Computed values

DFT (r2SCAN) gives ScIr2Al in No. 225 a magnetic moment of 0.00 μB/atom.